HSE06 gives V_Si near the interface in SiO2/4H-SiC model 4, with SiO2 on both polar faces (6.4 Å into the 4H-SiC from interface 2, the C face, (000-1), of 4H-SiC against SiO2, at a site bonded to 4 C) (remark: one site in one model; the defect moves or rebonds away from this site; this method missed its lab check) a vertical +2-to-+1 level measured from the valence band maximum of 4H-SiC of 1.60 eV, a lattice relaxation energy following the vertical +2 → +1 transition of 0.36 eV, a vertical +1-to-+2 level measured from the valence band maximum of 4H-SiC of 0.86 eV, a lattice relaxation energy following the vertical +1 → +2 transition of 0.38 eV and a mass-weighted displacement ΔQ between charge states +2 and +1 of 0.8 amu^½ Å.